{"formula": "Mg2STe", "sg": "P3m1", "case": "at 2 GPa", "xc": "PBEsol", "lowest optical phonon at the zone centre (negative if imaginary) [cm⁻¹]": 55.76, "mean lattice thermal conductivity at 300 K [W/(m K)]": 6.316, "lattice thermal conductivity across the c axis at 300 K [W/(m K)]": 6.797, "mean lattice thermal conductivity at 300 K with a single isotope of each element [W/(m K)]": 6.446}
{"formula": "half-Heusler TiPtGe", "sg": "F-43m", "case": "at 6 GPa", "xc": "r2SCAN", "lowest optical phonon at the zone centre (negative if imaginary) [cm⁻¹]": 209.9, "mean lattice thermal conductivity at 300 K [W/(m K)]": 33.64, "mean lattice thermal conductivity at 300 K with a single isotope of each element [W/(m K)]": 34.74}
{"formula": "orthorhombic SiS2", "sg": "Ibam", "case": "+3% uniaxial strain along [100], other dimensions held", "xc": "PBEsol+D3(BJ)", "remark": "doubtful: it relaxed to a cell whose proportions differ from the given one's by over 8%", "lowest optical phonon at the zone centre (negative if imaginary) [cm⁻¹]": 79.87}
{"formula": "MgAg2Cu", "sg": "I4/mmm", "case": "-2.4% biaxial strain in the (110) plane", "xc": "r2SCAN", "lowest optical phonon at the zone centre (negative if imaginary) [cm⁻¹]": 95.18}
{"formula": "VPt3", "sg": "Pm-3m", "case": "+2% uniaxial strain along [111], other dimensions held", "xc": "HSE06", "lowest optical phonon at the zone centre (negative if imaginary) [cm⁻¹]": 111.0}
{"formula": "NiAs-type IrSn", "case": "at 1.5 GPa", "xc": "HSE06", "lowest optical phonon at the zone centre (negative if imaginary) [cm⁻¹]": 109.4}
{"formula": "HfNH", "sg": "F-43m", "xc": "SevenNet-0 (machine-learned potential)", "lowest optical phonon at the zone centre (negative if imaginary) [cm⁻¹]": 273.6}
{"formula": "RbBrCl2", "sg": "R-3m", "xc": "HISS", "lowest optical phonon at the zone centre (negative if imaginary) [cm⁻¹]": 47.29}
{"formula": "cubic calcium ferrate(IV)", "case": "constrained to the SrFeO3 lattice", "xc": "PBEsol", "lowest optical phonon at the zone centre (negative if imaginary) [cm⁻¹]": 63.74}
{"formula": "In3GaSe3S", "sg": "Cm", "case": "+1.5% uniaxial strain along [001]", "xc": "SevenNet-0+D3(BJ) (machine-learned potential)", "lowest optical phonon at the zone centre (negative if imaginary) [cm⁻¹]": 30.63}
{"formula": "Cu1 In1 Sn1 Te4", "sg": "I-4, tetragonal", "xc": "LDA", "lowest optical phonon at the zone centre (negative if imaginary) [cm⁻¹]": 49.35}
{"formula": "Ga1 In1 O3", "sg": "R3c, rhombohedral", "xc": "PBEsol", "lowest optical phonon at the zone centre (negative if imaginary) [cm⁻¹]": 133.2, "mean lattice thermal conductivity at 300 K [W/(m K)]": 10.31, "lattice thermal conductivity across the c axis at 300 K [W/(m K)]": 10.18, "lattice thermal conductivity along the c axis at 300 K [W/(m K)]": 10.56, "mean lattice thermal conductivity at 300 K with a single isotope of each element [W/(m K)]": 10.33}
{"formula": "MoO2I2", "sg": "C2/c", "xc": "rVV10", "lowest optical phonon at the zone centre (negative if imaginary) [cm⁻¹]": 40.19}
{"formula": "Ge3 Se8 Te1", "sg": "R-3m, rhombohedral", "xc": "r2SCAN+rVV10", "lowest optical phonon at the zone centre (negative if imaginary) [cm⁻¹]": 62.21}
{"formula": "Ac1 F6 Ga1", "sg": "R-3m, rhombohedral", "case": "at 4 GPa", "xc": "PBEsol", "lowest optical phonon at the zone centre (negative if imaginary) [cm⁻¹]": -76.78}
{"formula": "C2 Ga1 Ge1 Nb4", "sg": "P-6m2, hexagonal", "xc": "PET-OMat-S (machine-learned potential)", "lowest optical phonon at the zone centre (negative if imaginary) [cm⁻¹]": 88.09}
{"formula": "Ag7Sn", "sg": "Fm-3m", "case": "+1.5% biaxial strain in the (111) plane, other dimensions held", "xc": "HSE06", "lowest optical phonon at the zone centre (negative if imaginary) [cm⁻¹]": 58.67}
{"formula": "Ag2HgSnS2Se2", "sg": "Fmm2", "xc": "PBEsol", "lowest optical phonon at the zone centre (negative if imaginary) [cm⁻¹]": 19.70}
{"formula": "Al2 As1 B2 P3", "sg": "P3m1, trigonal", "case": "+1.5% shear deformation between [0001] and [11-20]", "xc": "PET-OMat-S (machine-learned potential)", "lowest optical phonon at the zone centre (negative if imaginary) [cm⁻¹]": 67.33}
{"formula": "Ti2 W3", "sg": "R-3m, rhombohedral", "case": "(0001) in-plane biaxial strain of +3%", "xc": "LDA", "lowest optical phonon at the zone centre (negative if imaginary) [cm⁻¹]": 141.6}
{"formula": "InAuSb2", "sg": "P3m1", "xc": "PET-OMAD-S (machine-learned potential)", "lowest optical phonon at the zone centre (negative if imaginary) [cm⁻¹]": 29.28}
{"formula": "Cd1 P1 S2 Se1", "sg": "C2/m, monoclinic", "xc": "PET-OMat-S+D3(BJ) (machine-learned potential)", "lowest optical phonon at the zone centre (negative if imaginary) [cm⁻¹]": 15.19}
{"formula": "BaSrO4", "sg": "Cmmm", "case": "+1% biaxial strain in the (100) plane", "xc": "r2SCAN", "lowest optical phonon at the zone centre (negative if imaginary) [cm⁻¹]": -93.15, "mean electronic relative permittivity": 3.215, "long-wavelength refractive index (mean over directions)": 1.793}
{"formula": "MgGeP2", "sg": "I-42d", "case": "+1.6% uniaxial strain along [001]", "xc": "r2SCAN+D3(BJ)", "lowest optical phonon at the zone centre (negative if imaginary) [cm⁻¹]": 112.1, "mean electronic relative permittivity": 8.363, "long-wavelength refractive index (mean over directions)": 2.892}